{"formula": "rhombohedral MnReCl6", "sg": "R3, No. 146", "xc": "r2SCAN+U", "mass density [g/cc]": 3.89, "formation energy ΔEcp relative to the most competing phases [meV per atom]": 38}
{"formula": "orthorhombic LiRhSiO4", "sg": "Imma, No. 74", "case": "compare: mixture", "xc": "RPBE", "V_RPBE [Å3/atom]": 10.18, "ΔEf (RPBE) [eV atom⁻¹]": -1.728}
{"formula": "monoclinic Ag2FeF6", "sg": "P21, No. 4", "xc": "r2SCAN+U", "largest atom-resolved magnetic moment [Bohr magnetons]": 3.98, "saturation magnetic polarisation Js [T]": 0.35, "modulus of the electron spin polarization P(EF) [%]": 100, "lowest energy among non-FM spin configurations, referenced to FM [meV per magnetic atom]": 50}
{"formula": "TaVC2", "sg": "P4/mmm", "xc": "r2SCAN meta-GGA", "magnetic moment [Bohr magnetons per atom]": 0.00}
{"formula": "monoclinic NaNiRuO4", "sg": "P2/c, No. 13", "xc": "r2SCAN+U", "atomic volume [Å3/atom]": 12.1}
{"formula": "orthorhombic Na3LuSb2", "sg": "Ibam, No. 72", "xc": "HSE06 hybrid DFT", "calculated bandgap [eV]": 1.29}
{"formula": "tetragonal KAs(N3)", "sg": "P-42m, No. 111", "xc": "r2SCAN+rVV10", "atomic volume [Å3/atom]": 20.8}
{"formula": "tetragonal Sr2MnRuO6", "sg": "I4/m, No. 87", "xc": "r2SCAN+rVV10", "E_form [eV atom⁻¹]": -2.40}